First-principles data

PET-OMAD, Reuss's bound at 300 K (on a structure that the potential relaxed and DFT didn't) predicts that NbIrPb (F$\bar{4}$3m) has a K$_R$ (300 K, MLIP) of 164 GPa.

PET-OMAD, Reuss's bound at 300 K, on a structure that the potential relaxed and DFT didn't gives TiTa$_4$C$_5$ (I4/m) a K$_R$ (300 K, MLIP) of 285.1 GPa.

PET-OMAD, Reuss's bound at 300 K (on a structure that the potential relaxed and DFT didn't) predicts that NbP$_2$ (niobium diphosphide) (C2/m) has a K$_R$ (300 K, MLIP) of 141 GPa.

a learned potential, Reuss's bound at 300 K, on a structure that the potential relaxed and DFT didn't predicts that Zr$_5$Sn$_4$ (P6$_3$/mcm) has a K$_R$ (300 K, MLIP) of 110.9 GPa.

a learned potential, Reuss's bound at 300 K, on a structure that the potential relaxed and DFT didn't gives NbCoB$_3$ (Cmcm) a K$_R$ (300 K, MLIP) of 281 GPa.

a learned potential, Reuss's bound at 300 K, on a structure that the potential relaxed and DFT didn't predicts that Pr$_2$MgAg$_3$Au$_4$ (R$\bar{3}$m) has a K$_R$ (300 K, MLIP) of 88 GPa.

a learned potential, Reuss's bound at 300 K, on a structure that the potential relaxed and DFT didn't gives La$_3$Tl$_4$Ge (I4/mcm) a K$_R$ (300 K, MLIP) of 61.4 GPa.

a learned potential, Reuss's bound at 300 K, on a structure that the potential relaxed and DFT didn't gives La$_2$Ni$_3$CuP$_4$ (P$\bar{4}$m2) a K$_R$ (300 K, MLIP) of 126.1 GPa.

a learned potential, Reuss's bound at 300 K, on a structure that the potential relaxed and DFT didn't predicts that Cu$_2$S (cuprous sulfide) (Pbcm) has a K$_R$ (300 K, MLIP) of 38.9 GPa.

a learned potential, Reuss's bound at 300 K, on a structure that the potential relaxed and DFT didn't gives YZr$_3$P$_4$ (Pm$\bar{3}$m) a K$_R$ (300 K, MLIP) of 129.5 GPa.

a learned potential, Reuss's bound at 300 K, on a structure that the potential relaxed and DFT didn't predicts that BaAu$_4$Sn$_{12}$ (Im$\bar{3}$) has a K$_R$ (300 K, MLIP) of 71.1 GPa.

a learned potential, Reuss's bound at 300 K, on a structure that the potential relaxed and DFT didn't predicts that CsLa$_2$CuSe$_4$ (Cmcm) has a K$_R$ (300 K, MLIP) of 43.9 GPa.